DFT results

1. HfWTaC3 (P-3m1, #164), pressurized to 15 GPa: PBE density of states N(E) averaged over approximately EF ± 0.4 eV 0.314 states/eV per atom